Ba2InGaO5 (Cm) (+1% biaxial strain in the (001) plane, other dimensions held) was studied in PBEsol (remark: doubtful), where its harmonic mean of the directional hole effective masses equals 3.873 m_0.
Within rVV10, C7H3ClN2O2 (P-1) (at 3 GPa) (remark: doubtful) is found to have a harmonic mean of the directional hole effective masses of 4.174 m_0.
Within r2SCAN, SrGeCl6 (#225) (remark: doubtful) is found to have a harmonic mean of the directional hole effective masses of 2.232 m_0.
BaAlBO3F2 (#176) (P = 8 GPa) was studied in r2SCAN (remark: doubtful), where its harmonic mean of the directional hole effective masses equals 5.268 m_0.
Within r²SCAN+D3(BJ), C8H8OSe2 (P-1) is found to have a harmonic mean of the directional hole effective masses of 2.228 m_0.
Sr2ZrHfO6 (Fm-3m) was studied in r2SCAN (remark: doubtful), where its harmonic mean of the directional hole effective masses equals 1.300 m_0.
CSe2 (#62) was studied in LDA, where its harmonic mean of the directional hole effective masses equals 1.640 m_0.
B2SbAs (#8) was studied in GLLB-SC, where its harmonic mean of the directional hole effective masses equals 0.287 m_0.
Within LAK, Y3InS6 (yttrium indium sulfide) (#36) (remark: doubtful) is found to have a harmonic mean of the directional hole effective masses of 0.725 m_0.
Within r2SCAN, Rb2SiH6 (#225) ((111) in-plane biaxial strain of -2%) is found to have a harmonic mean of the directional hole effective masses of 1.422 m_0, an E_strain of 1.726 meV per atom and an average in-plane stress (tensile positive) of -0.848 GPa.
Within LDA, K2MgCl2I2 (#139) is found to have a harmonic mean of the directional hole effective masses of 0.902 m_0, an arithmetic mean of the Voigt and Reuss shear moduli of 11.93 GPa, a VRH Young's modulus of 30.78 GPa, an elastic stiffness c11 of 50.22 GPa and an elastic stiffness c12 of 18.22 GPa.
Within r²SCAN+rVV10, C4H10Cl2N10Zn (#15) (P = 16 GPa) (remark: doubtful) is found to have a harmonic mean of the directional hole effective masses of 2.250 m_0.